| Crystal | Space group | Method | Remark | Formation enthalpy [eV/atom] |
|---|---|---|---|---|
| tetragonal Cs₃RuO₄ | I4/mmm | SCAN | doubtful: it includes the strain energy of another functional's geometry | -1.4 |
| orthorhombic TaNi₃AlGa | Pmma | r2SCAN | - | -0.4 |
| tetragonal TiIrGa₅ | P4/mmm | r2SCAN | - | -0.4 |
| Sr2ZnAg4Ga3 | P-4m2 | PET-OMAD-S (machine-learned potential) | - | -0.3 |
| ZrFe2B4 | Immm | r2SCAN | doubtful: it includes the strain energy of another functional's geometry | -0.4 |
| tetragonal KHgPS₄ | I4̄ | HSE06 | - | -0.5 |
| hexagonal VAu₃ | P6₃/mmc | SevenNet-0 (machine-learned potential) | - | 0.0 |
| monoclinic Y₂C₃N₆ | C2/m | PBEsol | - | -0.9 |
| cubic Hf₂Co₆C | Fm3̄m | vdW-DF-cx | doubtful: it includes the strain energy of another functional's geometry | -0.4 |
| cubic Hf₃Pt | Pm3̄n | WC | - | -0.5 |
| tetragonal MgMnSi | P4/nmm | r2SCAN | doubtful | -0.2 |
| orthorhombic MgIn₂SnAs₄ | Aem2 | PBEsol | - | -0.2 |
| rhombohedral Hf₂InN | R3m | r2SCAN | - | -1.2 |
| triclinic ordered Ta₀.₅Nb₀.₅As₀.₂₅P₁.₇₅ | P1 | SCAN | doubtful: it includes the strain energy of another functional's geometry | -0.7 |
| tetragonal ordered LaAs₀.₈Sb₀.₂ | I4/mmm | SCAN+rVV10 | - | -1.7 |
| monoclinic Pt₄CoNiCu₈ | P2/m | r2SCAN | doubtful: it includes the strain energy of another functional's geometry | 0.0 |
| triclinic C₁₂H₁₂N₂Po₂ | P1̄ | rVV10 | - | 0.0 |
| V2Nb2S5Se3 | Pm | rev-vdW-DF2 | - | -1.0 |
| trigonal NbWMn₄ | P3̄m1 | r2SCAN | doubtful: a missing or small moment may come from starting with too little spin, or none | 0.2 |
| monoclinic WTaMoRu₅ | Cm | PBEsol | - | -0.1 |
| orthorhombic Al₂ZnN | Cmcm | BEEF-vdW | doubtful: it includes the strain energy of another functional's geometry | -0.3 |
| tetragonal MnPt₄Ni₅ | P4/m | PBEsol | doubtful | 0.0 |
| tetragonal Ba₂Au₃Sn₄As | P4̄m2 | vdW-DF-cx | - | -0.6 |
| rhombohedral Sn₆Ge₃Si₅ | R3m | PBEsol | - | 0.1 |
| monoclinic Y₂Mn₂Ga₂Si | C2/m | HSE06 | doubtful: it includes the strain energy of another functional's geometry | 0.2 |
| orthorhombic Sr₃Zn₂Sn₂ | Immm | SevenNet-0 (machine-learned potential) | - | -0.6 |
| orthorhombic ordered Hf₀.₅Zr₀.₅TiAs | Cmcm | HSE06 | doubtful: it includes the strain energy of another functional's geometry | -1.1 |
| monoclinic Hf₄Zn₂Ga₅ | P2/m | r2SCAN | - | -0.4 |
| tetragonal Rb₂TiF₅ | P4/mmm | SevenNet-l3i5 (machine-learned potential) | - | -3.2 |
| tetragonal Ti₂Zr₂O | P4/mmm | SevenNet-0 (machine-learned potential) | - | -1.1 |
| trigonal CoGe₄ | P3₁21 | HSE06 | - | 0.1 |
| tetragonal ordered Hf₀.₂Ti₀.₈N | I4/mmm | rev-vdW-DF2 | doubtful: it includes the strain energy of another functional's geometry | -2.0 |